Simulation summary

PBEsol run on trigonal NaScTe2 (P-3m1, #164) finished: bulk modulus = 35 GPa
PBEsol run on cubic Al4Sb3As (P-43m, #215) finished: hole mass (harmonic mean over directions) = 0.177 m_e, shear modulus (Hill average) = 31.04 GPa, Young's modulus (Hill average) = 78.90 GPa, highest zone-centre vibration of the computed cell = 348.5 cm⁻¹, energy of mixing from AlAs and AlSb in the F-43m structure = 22.66 meV/atom, Poisson's ratio (Hill average) = 0.271
r2SCAN run on monoclinic SbSAt (P2_1/m, #11) finished: energy of formation = -0.4 eV/atom
PET-MAD-S 1.6 (machine-learned potential) run on tetragonal ScAuAg (I4mm, #107), -2% uniaxial strain parallel to [110] finished: energy relative to the unstrained cell = 3.761 meV/atom, uniaxial stress, positive in tension = -3.305 GPa
r2SCAN run on tetragonal TiRh2Al (I4/mmm, #139) finished: density = 8.307 g/cm³, mean distance to the nearest neighbour = 2.640 Å, lattice constant a = 4.133 Å, lattice constant c = 6.569 Å, mean distance from the Rh site to its 12 nearest neighbours = 2.734 Å
PET-MAD-S 1.6 (machine-learned potential) run on rhombohedral KAg2AsCl6 (R-3, #148) finished: shear modulus (Hill average) = 6.66 GPa, Young's modulus (Hill average) = 17.61 GPa, elastic constant C11 = 35.73 GPa, elastic constant C12 = 17.98 GPa, elastic constant C13 = 9.67 GPa, elastic constant C33 = 17.23 GPa
TASK run on AgAlSiS4 (I-4) finished: mean electron mass = 0.66 m_e
r2SCANh run on tetragonal Mg3BN3 (P4/mmm, #123) finished: theoretical smallest direct gap = 1.498 eV
r2SCAN run on Ba2ScO3F (P4/nmm) finished: static permittivity = 18
PBEsol run on orthorhombic PrInSe2 (Amm2, #38) finished: net moment = 0.5 μB/atom
r2SCAN run on rhombohedral InGa3P2Sb2 (R3m, #160), applied [11-20]–[1-100] shear of +4.5% finished: mean distance to the nearest neighbour = 2.484 Å, shortest distance from Sb to its first shell of neighbours = 2.581 Å, longest distance from Sb to its first shell of neighbours = 2.793 Å
SevenNet-l3i5 (machine-learned potential) run on CaLaNi (Cmcm) finished: volume = 29 Å³/atom
r2SCANh run on Hf3Se5Te (R3) finished: theoretical band gap = 1.1 eV
optPBE-vdW run on tetragonal BaGaAlSe4 (P4/nbm, #125), +1.5% equibiaxial strain in (001) finished: volume = 31 Å³/atom
PBEsol run on cubic Y3PbC (Pm-3m, #221) finished: volume = 23 Å³/atom
PBEsol run on cubic MnAu2Ga (Fm-3m, #225), +2.4% uniaxial strain parallel to [110] finished: net moment = 1.0 μB/atom
r2SCAN run on tetragonal CdNbNi2 (P4/mmm, #123) finished: lowest optical phonon at the zone centre (negative if imaginary) = 112.5 cm⁻¹
vdW-DF3-opt2 run on Ti4PtZn (P4/mmm) finished: density of states within about 0.2 eV of the Fermi level = 0.722 states/eV per atom
PET-MAD-S 1.6 (machine-learned potential) run on RbCaCl3 (Pm-3m) (remark: without LO-TO splitting) finished: top optical phonon = 287 cm-1
r2SCAN run on tetragonal Pd4S (P-42_1c, #114), +2.4% uniaxial strain parallel to [100] finished: lowest optical phonon at the zone centre (negative if imaginary) = 55.70 cm⁻¹
LDA run on orthorhombic ScPt2Ni (Cmmm, #65) finished: density of states within about 0.4 eV of the Fermi level = 0.844 states/eV per atom, largest spin moment on one atom = 0.000 μB
MACE-MPA-0 (machine-learned potential) run on tetragonal W2IrRh (I4/mmm, #139) finished: lowest optical phonon at the zone centre (negative if imaginary) = 98.44 cm⁻¹
GFN1-xTB (tight binding) run on wurtzite InAs (P6_3mc, #186), -1% uniaxial strain parallel to [11-20] finished: energy relative to the unstrained cell = 0.363 meV/atom, uniaxial stress, positive in tension = -0.436 GPa
PBEsol+D3(BJ) run on tetragonal CdCaTe2 (P4/mmm, #123) finished: energy of formation = -0.9 eV/atom
GW (G0W0@r2SCAN) run on CaCd2Zn2Te5 (R3m) finished: theoretical smallest direct gap = 1.784 eV
rev-vdW-DF2 run on Sr2Ca2SbBiO (I4mm) finished: theoretical band gap = 0.7 eV
r2SCAN+D3(BJ) run on cubic Cs2NaScH6 (Fm-3m, #225) finished: hole mass (harmonic mean over directions) = 1.182 m_e
r2SCAN run on cubic LaInF6 (Fm-3m, #225), +2% (001) biaxial strain, out-of-plane dimension fixed finished: static permittivity = 6
PBEsol run on hexagonal BaRh3Sn2 (P6/mmm, #191) (remark: without LO-TO splitting) finished: top optical phonon = 244 cm-1
r2SCAN run on monoclinic LuH2S2Cl (P2_1/m, #11) finished: mean electronic relative permittivity = 4.005, long-wavelength refractive index (mean over directions) = 2.001
PBEsol run on rhombohedral In3Ga2P3Sb2 (R3m, #160), +1% uniaxial strain parallel to [1-100] finished: lowest optical phonon at the zone centre (negative if imaginary) = 23.94 cm⁻¹
r2SCAN run on trigonal ScPd2Zn2 (P-3m1, #164) finished: energy of formation = -0.6 eV/atom